Simulation summary

* bare RuAl(110), surface Ru atom (bonded to 6 Al and 4 Ru, and to 2 C and Ni of the adsorbate; 0.2 Å above the adsorbate-free surface's top heavy atom; one of 2 alike) beside intact adsorbed NiCp2, coverage 1.00 per nm²: PBEsol ΔSCF on r2SCAN+rVV10 geometries (remark: its lab check passed, but had no case like this; partly dissociated, with a bond stretched by over 18%; its calibration, in a metal, may not carry over) Fermi-referenced Ru 3d5/2 XPS binding energy calibrated to a single measured peak 279.05 eV